Calculated properties

Calculations on SrCaSn₂O₆ (space group Pmc2₁, orthorhombic) with DFT (r2SCAN) yield a modulus of the calcium nuclear quadrupole coupling e²Qq/h of 2.36 MHz, a highest NQR transition frequency for Ca of 0.505 MHz, a main component V_zz of the EFG tensor at Sn of 1.19 ×10²¹ V/m² and an electric field gradient asymmetry η at the tin nucleus of 0.82. Calculations on KBiMgF6 (space group P-31c) with r²SCAN shifted to the HSE06 gap with spin–orbit coupling yield a refractive index at 589 nm (E ⊥ c) of 1.56 and an index of refraction along c at a wavelength of 589 nm of 1.51. With DFT (r2SCAN), we obtain for Zr₅NbRu₆ (space group Immm, orthorhombic) an imaginary part of the dielectric constant due to interband transitions at 3 eV of 22 and an imaginary part of the dielectric constant due to interband transitions at 5 eV of 15. Calculations on antiperovskite Co₃SnC (space group Pm3̄m, cubic) with DFT (r2SCAN) yield a number of 3d electrons per cobalt atom in filled states of 7.8, a barycentre of the filled part of the Co 3d band referenced to the Fermi energy of -2.43 eV, a number of 5s electrons per tin atom in filled states of 1.4, a barycentre of the filled part of the Sn 5s band referenced to the Fermi energy of -9.19 eV, a number of 5p electrons per tin atom in filled states of 2.9 and a barycentre of the filled part of the Sn 5p band referenced to the Fermi energy of -4.73 eV.